r2SCAN+rVV10 run on SiMe4 adsorbed on GaN(0001), with NH2 on three in four of the top Ga atoms and NH3 on the rest, coverage 0.95 per nm², intact (remark: not checked against measurements; the slab has an unscreened polarization field) finished: electronic adsorption energy ΔE_ads, exothermic negative = -0.35 eV
RPBE-D3//r2SCAN+rVV10 run on WF6 on AlN(10-10) where each outermost Al holds one OH and each outermost N holds one H, intact molecule, surface coverage 1.08 nm^-2 (remark: not checked against measurements; partly dissociated, with a bond stretched by over 18%; the surface is metastable, as it has a lower form; at best metastable, as a reacted form is lower in r2SCAN+rVV10; a bond of the surface opens) finished: electronic adsorption energy ΔE_ads, exothermic negative = -0.65 eV
r2SCAN+rVV10//rev-vdW-DF2 run on CH3CH2OH adsorbed on Ir(111) with a precoverage of 7.8 CO nm⁻², slab area 1.03 × 10⁻¹⁴ cm² per cell (remark: the same calculation in rev-vdW-DF2 missed its lab check on clean surfaces; the layer rearranges into a higher form than its reference, and a lower one may exist) finished: adsorbate binding energy (negative = attractive) = -0.81 eV, change in adsorption energy relative to the clean surface (positive = weaker binding) = 0.19 eV
RPBE//rev-vdW-DF2 run on MoOCl4 adsorbed on Mo(110) precovered with 14.3 Al per nm², 1.12 nm² cell (remark: the same calculation in rev-vdW-DF2 missed its lab check on clean surfaces; it may split as it lands) finished: adsorbate binding energy (negative = attractive) = -2.54 eV
r2SCAN+rVV10//rev-vdW-DF2 run on CH3 adsorbed on Ru(0001) precovered with 11.8 O per nm², 1.02 nm² cell (remark: the same calculation in rev-vdW-DF2 missed its lab check on clean surfaces) finished: adsorbate binding energy (negative = attractive) = -1.52 eV, change in adsorption energy relative to the clean surface (positive = weaker binding) = 0.94 eV
rev-vdW-DF2 run on HI on (111)-oriented rhodium with a preadsorbed MeCp density of 1.9 × 10¹⁴ cm⁻², slab area 1.57 × 10⁻¹⁴ cm² per cell (remark: this method missed its lab check on clean surfaces; a bond is so stretched that an adsorbate may be little more than its pieces; includes a transfer of charge that depends on the cell, and is probably overstated) finished: adsorbate binding energy (negative = attractive) = -0.73 eV
RPBE-D3//r2SCAN+rVV10 run on CO/α-cristobalite SiO2(101) with 4.9 Cl nm⁻², intact molecule, surface coverage 0.61 nm^-2 (remark: not checked against measurements) finished: electronic adsorption energy ΔE_ads, exothermic negative = -0.13 eV
r2SCAN+rVV10//rev-vdW-DF2 run on SiH2Cl2 adsorbed on Ni/Si-terminated NiSi(111) precovered with 1.9 Me-amd per nm², 1.54 nm² cell, Me-amd: N,N'-dimethylacetamidinate (remark: the same calculation in rev-vdW-DF2 missed its lab check on clean surfaces; an adsorbed state may be short-lived; the search may have missed a lower arrangement of the layer) finished: adsorbate binding energy (negative = attractive) = -0.54 eV
RPBE-D3//r2SCAN+rVV10 run on W(CO)6 adsorbed on fluorinated rutile TiO2(110), with 5.2 terminal F and 5.2 bridging F per nm², coverage 0.87 per nm², intact (remark: not checked against measurements; the gap nearly closes, so it's sensitive to the cell and method; depends on the slab's thickness; the surface is metastable, as it has a lower form) finished: electronic adsorption energy ΔE_ads, exothermic negative = -0.46 eV
rev-vdW-DF2 run on additional Cl atom adsorbed on the Si-terminated (111) surface of NiSi2 carrying 8.7 preadsorbed Cl per nm², slab area 1.15 × 10⁻¹⁴ cm² per cell (remark: this method missed its lab check on clean surfaces; the surface itself rearranges; the layer rearranges into a higher form than its reference, and a lower one may exist) finished: adsorbate binding energy (negative = attractive) = -2.30 eV, change in adsorption energy relative to the clean surface (positive = weaker binding) = 1.27 eV